{"compound": "wurtzite GaN", "system": "nearest-neighbor Cd_Ga–Sn_Ga pair, charge 0, atom: Sn with 4 N at 2.01 to 2.05 Å, part of the defect", "method": "PBEsol ΔSCF on r2SCAN geometries", "remark": "such values missed their lab check, which had only other elements", "core-level Sn 3d binding-energy shift (relative to Sn on Ga's site at charge +1) [eV]": -0.49}